Simulation summary

* SbS2, Te-for-S substitution (next to 1 Sb) in a sheet, substituted fraction x = 1/20: HSE03 (remark: doubtful: the cells may differ in a second way, such as a distortion that only some of them made, so their differences needn't come from the stated change) electron affinity 3.27 eV
* wurtzite CdO(11-20) slab, 14.5 Å thick film: DFT-r2SCAN electron affinity 5.31 eV
* TiVO4(110) slab (Pmc2_1, #26), 10.4 Å thick film: DFT-PBEsol electron affinity 5.17 eV
* SrPb2Te3 (P-3m1), (10-10) surface, 11.9 Å film: DFT-r2SCAN electron affinity 3.97 eV